{"formula": "TaMo", "sg": "R-3m", "xc": "PBEsol", "density of states within about 0.4 eV of the Fermi level [states/eV per atom]": 0.770, "energy relative to the Cmmm order [meV/atom]": -18.86}
{"formula": "HfZr5N6", "sg": "#187", "case": "+1.5% shear strain between [0001] and [1-100]", "xc": "PBE", "density of states within about 0.4 eV of the Fermi level [states/eV per atom]": 0.262}
{"formula": "TaNb2C3", "sg": "#12", "case": "on the lattice of TaNb2N3", "xc": "r²SCAN+rVV10", "density of states within about 0.4 eV of the Fermi level [states/eV per atom]": 0.462}
{"formula": "ordered W0.5Mo0.5N", "sg": "#187", "case": "-2.4% biaxial strain in the (0001) plane", "xc": "vdW-DF-C09", "density of states within about 0.4 eV of the Fermi level [states/eV per atom]": 0.469}
{"formula": "VOF", "sg": "P21/c", "xc": "LDA", "density of states within about 0.4 eV of the Fermi level [states/eV per atom]": 0.487, "spin polarisation near the Fermi level [%]": 85.38, "largest spin moment on one atom [μB]": 1.884, "energy relative to the R-3 structure [meV/atom]": -40.73}
{"formula": "Hf2Zr3NbN6", "sg": "#156", "case": "+2.4% shear strain between [1-100] and [0001]", "xc": "revPBE", "density of states within about 0.4 eV of the Fermi level [states/eV per atom]": 0.281}
{"formula": "VGe2Sb", "sg": "#156", "xc": "optB88-vdW", "density of states within about 0.4 eV of the Fermi level [states/eV per atom]": 0.662}
{"formula": "Ta2NbCo9", "sg": "#123", "case": "+1.5% uniaxial strain along [110]", "xc": "PBE", "density of states within about 0.4 eV of the Fermi level [states/eV per atom]": 1.091, "energy relative to the unstrained cell [meV/atom]": 2.925, "uniaxial stress, positive in tension [GPa]": 5.216}
{"formula": "BaMg2", "sg": "#194", "xc": "r2SCAN", "density of states within about 0.4 eV of the Fermi level [states/eV per atom]": 0.769}
{"formula": "CuAl2O2S2", "sg": "#74", "case": "+1.5% uniaxial strain along [010], other dimensions held", "xc": "PBEsol", "density of states within about 0.4 eV of the Fermi level [states/eV per atom]": 0.258, "energy relative to the unstrained cell [meV/atom]": 1.056, "uniaxial stress, positive in tension [GPa]": 2.038}
{"formula": "FePd", "sg": "#166", "case": "spins ferromagnetic", "experimental value": "FePd (CuAuI type, P4/mmm): ordered moment 2.85 μB (for Fe)", "xc": "PBE", "density of states within about 0.4 eV of the Fermi level [states/eV per atom]": 0.956, "spin polarisation near the Fermi level [%]": -66.65, "largest spin moment on one atom [μB]": 2.903}
{"formula": "Ti2NbVO8", "sg": "#71", "case": "-1.6% biaxial strain in the (010) plane", "xc": "PBEsol", "density of states within about 0.4 eV of the Fermi level [states/eV per atom]": 0.361, "spin polarisation near the Fermi level [%]": 69.16, "largest spin moment on one atom [μB]": 1.144, "energy relative to the unstrained cell [meV/atom]": 10.61, "mean in-plane stress, positive in tension [GPa]": -10.22}
{"formula": "ordered Hf0.25Ti0.75Si", "sg": "#51", "xc": "PBEsol", "density of states within about 0.4 eV of the Fermi level [states/eV per atom]": 0.557}
{"formula": "ordered W0.25Mo0.75Te2", "sg": "#6", "case": "-1% uniaxial strain along [010]", "xc": "r²SCAN+rVV10", "density of states within about 0.4 eV of the Fermi level [states/eV per atom]": 0.316}
{"formula": "W3ReO12", "sg": "#38", "xc": "PBE", "density of states within about 0.4 eV of the Fermi level [states/eV per atom]": 0.138}
{"formula": "Ti3Mo3Co7", "sg": "#160", "xc": "PBEsol", "density of states within about 0.4 eV of the Fermi level [states/eV per atom]": 1.353}
{"formula": "MnPO4", "sg": "Cmcm", "case": "+1% biaxial strain in the (001) plane", "xc": "PBE", "density of states within about 0.4 eV of the Fermi level [states/eV per atom]": 0.136, "spin polarisation near the Fermi level [%]": 99.91, "largest spin moment on one atom [μB]": 3.677, "energy relative to the unstrained cell [meV/atom]": 1.354, "mean in-plane stress, positive in tension [GPa]": 2.257}
{"formula": "IrBi3", "sg": "Im-3", "xc": "r2SCAN", "density of states within about 0.4 eV of the Fermi level [states/eV per atom]": 0.294, "shear modulus (Hill average) [GPa]": 46.81, "Young's modulus (Hill average) [GPa]": 118.7, "elastic constant C11 [GPa]": 166.6, "elastic constant C12 [GPa]": 44.58, "elastic constant C44 [GPa]": 39.17}
{"formula": "cubic PdSe2", "case": "started as pyrite", "xc": "rVV10", "density of states within about 0.4 eV of the Fermi level [states/eV per atom]": 0.589, "shear modulus (Hill average) [GPa]": 17.02, "Young's modulus (Hill average) [GPa]": 47.77, "elastic constant C11 [GPa]": 97.37, "elastic constant C12 [GPa]": 75.25, "elastic constant C44 [GPa]": 22.71}
{"formula": "MnGa4", "sg": "#229", "case": "-1% uniaxial strain along [110]", "xc": "PBE", "remark": "doubtful", "density of states within about 0.4 eV of the Fermi level [states/eV per atom]": 0.350}
{"formula": "RuCu4Al7", "sg": "#47", "xc": "r2SCAN", "density of states within about 0.4 eV of the Fermi level [states/eV per atom]": 0.358}
{"formula": "HfNb3O8", "sg": "#71", "case": "+3.6% biaxial strain in the (010) plane", "xc": "PBE", "density of states within about 0.4 eV of the Fermi level [states/eV per atom]": 0.580, "energy relative to the unstrained cell [meV/atom]": 45.95, "mean in-plane stress, positive in tension [GPa]": 15.87}
{"formula": "AuCo9In2", "sg": "#65", "case": "at 6 GPa", "xc": "PBE", "density of states within about 0.4 eV of the Fermi level [states/eV per atom]": 1.423, "spin polarisation near the Fermi level [%]": -76.68, "largest spin moment on one atom [μB]": 1.590}
{"formula": "TiV2W3N6", "sg": "#44", "xc": "r2SCAN", "density of states within about 0.4 eV of the Fermi level [states/eV per atom]": 0.357}
{"formula": "Au9HgSn2", "sg": "C2", "case": "+3% biaxial strain in the (001) plane", "xc": "PBE", "density of states within about 0.4 eV of the Fermi level [states/eV per atom]": 0.313, "energy relative to the unstrained cell [meV/atom]": 7.468, "mean in-plane stress, positive in tension [GPa]": 1.768}
{"formula": "TaNb5N6", "sg": "C2/m", "case": "-2% biaxial strain in the (001) plane", "xc": "PBEsol", "density of states within about 0.4 eV of the Fermi level [states/eV per atom]": 0.376, "mean in-plane stress, positive in tension [GPa]": -15.13}
{"formula": "Co2PtNiGe8", "sg": "C2/m", "case": "+0.8% biaxial strain in the (001) plane", "xc": "r2SCAN", "density of states within about 0.4 eV of the Fermi level [states/eV per atom]": 0.293, "energy relative to the unstrained cell [meV/atom]": 1.027, "mean in-plane stress, positive in tension [GPa]": 1.358}
{"formula": "Nb3Si4C5Ge2", "sg": "#8", "xc": "PBEsol", "density of states within about 0.4 eV of the Fermi level [states/eV per atom]": 0.296}
{"formula": "Ta3Nb5N8", "sg": "Pm", "case": "at 16 GPa", "xc": "PBE", "density of states within about 0.4 eV of the Fermi level [states/eV per atom]": 0.188}
{"formula": "RuCo3Si8", "sg": "R-3m", "xc": "LDA", "density of states within about 0.4 eV of the Fermi level [states/eV per atom]": 0.367}
{"formula": "TaCoAl10", "sg": "R-3", "case": "-2.4% biaxial strain in the (0001) plane", "xc": "PBEsol", "density of states within about 0.4 eV of the Fermi level [states/eV per atom]": 0.356, "energy relative to the unstrained cell [meV/atom]": 12.59, "mean in-plane stress, positive in tension [GPa]": -5.691}
{"formula": "Fe3Ga3N4Cl4", "sg": "#44", "case": "+2.4% biaxial strain in the (001) plane", "xc": "PBEsol", "density of states within about 0.4 eV of the Fermi level [states/eV per atom]": 0.468, "spin polarisation near the Fermi level [%]": -18.39, "largest spin moment on one atom [μB]": 3.391, "energy relative to the unstrained cell [meV/atom]": 7.095, "mean in-plane stress, positive in tension [GPa]": 3.221}